Computed values

According to r²SCAN+rVV10, C₈H₇N₅O₂ [P1̄] has a shear modulus of 5.3 GPa, a Young's modulus E of 13.8 GPa, a Poisson ratio (ν) of 0.31, a density of 1.56 g cm⁻³, a bulk modulus under hydrostatic loading of 11.2 GPa and a universal anisotropic index of 4.8.